First-principles data

Within PBEsol on HSE06 geometries, a pair made of S on the O site and C on the Si site (SO–CSi) in low quartz (SiO2) (charge -1, spin 1/2, about C1 symmetry, nucleus: O with 1 C at 1.36 Å and 1 Si at 1.63 Å, 1.36 Å from the atom with the most spin) (remark: a lower, rearranged state exists) is found to have an isotropic ¹⁷O hyperfine constant A_iso of -8.19 MHz, a ¹⁷O dipolar hyperfine coupling T (A∥ = a_iso + 2T) of -17.3 MHz, an electric quadrupole interaction constant eQV_zz/h of O-17 of -8.68 MHz and a net unpaired spin inside the atomic Voronoi polyhedron of 0.097 electrons.
An ordered alloy formed by replacing 1 out of every 8 P atoms with N in InP (F-43m, No. 216) (neutral In8P7N supercell, space group F-43m) was studied in RPBE, where its average lattice constant a (per host unit cell) equals 5.905 angstrom.